A C atom (in C3NiO3; bonded to O and Ni) of the adsorbed product of the step Ni(CO)4 → Ni(CO)3* + CO* on bare Ir(111) (coverage 0.98 per nm²) was studied in r²SCAN ΔSCF on r²SCAN+rVV10 geometries (remark: not checked against measurements; the product may have lower forms), where its C 1s BE shift (adsorbate-free surface WF added, ref. C bound to O and Ni in Ni(CO)4 gas) equals -2.63 eV, its initial-state part of the C 1s shift (relative to C bonded to O and Ni in gaseous Ni(CO)4, after adding the adsorbate-free surface's work function) equals 0.25 eV and its final-state (screening) part of the C 1s shift (relative to C bonded to O and Ni in gaseous Ni(CO)4, after adding the adsorbate-free surface's work function) equals -2.88 eV.
Within r²SCAN ΔSCF on r²SCAN+rVV10 geometries, a C atom (in C4H10Ga; bonded to 3 H and C; C-C 1.53 Å) of the adsorbed product of the step O-H* + GaEt3 → O-GaEt2* + C2H6 on hydroxyl-covered β-Ga2O3(010) slab with 5.8 terminal and 5.8 bridging OH per nm² of surface (at a coverage of 0.73/nm²) (remark: not checked against measurements; the product may have lower forms) is found to have a carbon 1s core-electron binding energy shift (ΔCEBE) relative to the C site bonded to 3 H and one C in gaseous Ga(C2H5)3 of -0.44 eV, an initial-state part of the C 1s shift (relative to C bonded to 3 H and C in gaseous GaEt3) of 0.61 eV and a final-state (screening) component of the C 1s core-level shift relative to C bonded to 3 H and one C neighbour in gaseous triethylgallium of -1.05 eV.
Within r²SCAN ΔSCF on HSE06 geometries, a C atom (bonded to 1 C at 1.56 Å and 3 Si at 1.91 to 1.94 Å; 1.7 Å from the defect's centre; 6.3 Å into the 4H-SiC from the interface at the Si face (0001) of 4H-SiC) at a Si vacancy (charge +1; spin moment 1 μB; 5.8 Å into the 4H-SiC from the interface at the Si face (0001) of 4H-SiC) in a stack of SiO2 on the polar faces of 4H-SiC (remark: atoms' shifts narrowly missed their lab check; one small model of the interface; the mean of any spin-split line; atoms move off their sites) is found to have a C 1s core-level shift relative to the mean binding energy inside defect-free 4H-SiC of 1.03 eV.
A C atom (in C16H40N4Ta, which has no bond to the surface; bonded to N and 3 C) of reacted Ta(NtBu)(NEt2)3 (turned into C16H40N4Ta (with H from the slab, with no bond to the surface)) on β-Si3N4(0001) (6.0 OH/nm², 6.0 NH/nm²) (at a coverage of 0.67/nm²) was studied in HSE06 ΔSCF on r²SCAN+rVV10 geometries (remark: not checked against measurements; the surface is metastable, as it has a lower form; other products may be lower), where its core-level C 1s binding-energy shift (relative to C bonded to N and 3 C in gaseous Ta(NtBu)(NEt2)3) equals 1.17 eV.
Within r²SCAN ΔSCF on r²SCAN+rVV10 geometries, a C atom (bonded to H, 2 C and Ru, and to Hf of the surface) of intact adsorbed Ru(EtCp)2 on fluorinated monoclinic HfO2(001) surface with 7.6 bridging F atoms per nm² (at a coverage of 0.95/nm²) (remark: not checked against measurements; one of several forms of this termination; the surface is metastable, as it has a lower form) is found to have a core-level C 1s binding-energy shift (relative to C bonded to H, 2 C and Ru in gaseous Ru(EtCp)2, 1.43, 1.43 and 2.18 Å from its heavy neighbours) of -0.12 eV, an initial-state part of the C 1s shift (relative to C bonded to H, 2 C and Ru in gaseous Ru(EtCp)2, 1.43, 1.43 and 2.18 Å from its heavy neighbours) of 0.92 eV and a final-state (screening) part of the C 1s shift (relative to C bonded to H, 2 C and Ru in gaseous Ru(EtCp)2, 1.43, 1.43 and 2.18 Å from its heavy neighbours) of -1.04 eV.
Within PBEsol ΔSCF on r²SCAN+rVV10 geometries, a C atom (in C6H18N3O3Zr; bonded to 2 H, N and O) of the adsorbed product of the step O-Zr(NMe2)3* + O3 → O-Zr(NMe2)2(NMeCH2-OOOH)* (earlier: Zr(NMe2)4 binds at O-H and loses NMe2 as HNMe2) on α-cristobalite SiO2(101) with 4.9 Q³ silanols/nm² (at a coverage of 0.61/nm²) (remark: not checked against measurements; the product may have lower forms) is found to have a carbon 1s core-level binding-energy shift relative to gas-phase TDMAZ C bonded to 3 H and N, averaged over 8 atoms of 1.66 eV.
A C atom (in C12H31MoN4; bonded to 3 H and C; one of 6 alike) of reacted Mo(NtBu)2(NMe2)2 (turned into C12H31MoN4 (with H from the slab, on O)) on amorphous Al2O3 surface at a coverage of 7.2 OH per nm² (at a coverage of 0.45/nm²) was studied in PBEsol ΔSCF on r²SCAN+rVV10 geometries (remark: not checked against measurements; one small patch, and a learned potential made the glass; the surface is metastable, as it has a lower form; other products may be lower), where its core-level C 1s binding-energy shift (relative to C bonded to 3 H and C in gaseous Mo(NtBu)2(NMe2)2) equals 0.46 eV.
Within r²SCAN ΔSCF on r²SCAN+rVV10 geometries, a C atom (in C5MoO5; bonded to O, and to 3 Pd of the surface) of reacted Mo(CO)6 (split into C5MoO5 (on Pd) and CO (on Pd)) on clean (111) surface of palladium (at a coverage of 0.95/nm²) (remark: not checked against measurements; other products may be lower) is found to have a C 1s core-level shift (work function of the adsorbate-free surface added) with respect to C bound to O and Mo in gaseous molybdenum hexacarbonyl of -2.54 eV, an initial-state part of the C 1s shift (relative to C bonded to O and Mo in gaseous hexacarbonylmolybdenum, after adding the adsorbate-free surface's work function) of 0.53 eV and a final-state (screening) part of the C 1s shift (relative to C bonded to O and Mo in gaseous hexacarbonylmolybdenum, after adding the adsorbate-free surface's work function) of -3.07 eV.
Within PBEsol ΔSCF on r²SCAN+rVV10 geometries, a C atom (in C12H29N3Ta; bonded to 3 H and C; C-C 1.53 Å) of reacted Ta(NtBu)(NEt2)3 (split into C12H29N3Ta (on O and Zr) and C4H10N (on Zr)) on bare monoclinic ZrO2(-111) (coverage 0.56 per nm²) (remark: not checked against measurements; other products may be lower) is found to have a core-level C 1s binding-energy shift (relative to C bonded to 3 H and C in gaseous Ta(NtBu)(NEt2)3, C-C 1.53 Å) of -0.14 eV.
Within HSE06 ΔSCF on r²SCAN+rVV10 geometries, a C atom (bonded to 3 H and C) of intact adsorbed MeCHO on hydroxylated anatase TiO2(001) at a terminal OH coverage of 4.7 nm⁻² (at a coverage of 0.78/nm²) (remark: not checked against measurements; the real surface's full reconstruction is left out; at best metastable, as a reacted form is lower) is found to have a core-level C 1s binding-energy shift (relative to C bonded to 3 H and C in gaseous MeCHO) of -0.20 eV.
Within HSE06 ΔSCF on r²SCAN+rVV10 geometries, a C atom (bonded to 3 H and C; one of 2 alike) of intact adsorbed acetylacetone (enol) on clean Si(111)-(2×2) adatom–rest-atom surface (at a coverage of 0.65/nm²) (remark: not checked against measurements; the real surface's full reconstruction is left out; at best metastable, as a reacted form is lower) is found to have a C 1s BE shift relative to the free Hacac molecule (C bonded to 3 H and C), 2-atom average of -1.79 eV.
Within all-electron r²SCAN ΔSCF on r²SCAN+rVV10 geometries, a C atom (bonded to O and Ni; one of 4 alike) of gaseous tetracarbonylnickel (Ni(CO)4) (isolated molecule) (remark: its lab check passed, but lacked some of these elements) is found to have a C 1s binding energy shift relative to C bonded to 4 H in gas-phase CH4 of 3.14 eV.